Calculations on Ni on Zn's site in Zn4SeS3 (space group P-43m) (an ordered alloy) with DFT (r2SCAN) yield a shortest Ni–S bond length, q = +1 of 2.26 Å, a Ni displacement from the ideal lattice site, charge state +1 of 0.01 Å, a shortest Ni–S bond length, q = 0 of 2.28 Å, a Ni displacement from the ideal lattice site, charge state 0 of 0.15 Å, a shortest Ni–S bond length, q = -1 of 2.27 Å and a Ni displacement from the ideal lattice site, charge state -1 of 0.13 Å.